Simulation summary

AsSe₄Te (C2/m) by r2SCAN+rVV10 => As 4s PDOS at EF (states/eV/As atom) 0.21, As 4p PDOS at EF (states/eV/As atom) 0.032, Te 5s PDOS at EF (states/eV/Te atom) 0.17, Te 5p PDOS at EF (states/eV/Te atom) 0.046, Se 4p PDOS at EF (states/eV/Se atom) 0.54
FeNi5Sb (P4/mmm) by r²SCAN => average Bader volume of Fe 10.1 Å³, average Bader volume of Ni 11.9 Å³, average Bader volume of Sb 20.6 Å³
O₆SSb₂ (P2₁2₁2), Mössbauer signal from 121Sb nuclei by r2SCAN+rVV10 => isomer shift (IS) at the Sb site relative to InSb -5.01 mm/s, e²qQ for Sb 20.08 mm/s, electric field gradient Vzz at Sb -45.8 ×10²¹ V/m², ηQ(Sb) 0.76
LaPt2In5 (Immm) by r²SCAN => plasma frequency 4.53 eV, √⟨v_F²⟩ 7.65 ×10⁵ m/s, ρλ 19.2 ×10⁻¹⁶ Ω m², minimum unscreened plasma frequency 3.79 eV, plasma frequency along the direction where it is highest 4.86 eV, ρλ along the most favorable axis 16.5 ×10⁻¹⁶ Ω m²
AsBe₂H₂Na (P2₁/m) by r²SCAN => me* 0.76 mₑ
SeSi (Cmc2₁) by r2SCAN+rVV10 => formation energy per atom -0.3 eV/atom
As₂KRh₂ (I4/mmm) by r²SCAN => intensity reflection coefficient at 450 nm 44 %, intensity reflection coefficient at 550 nm 41 %, intensity reflection coefficient at 633 nm 35 %, intensity reflection coefficient at 650 nm 34 %
tetragonal N₃Nb₄ by r²SCAN => ε1 at 633 nm -6.6, imaginary permittivity ε″ at 633 nm 30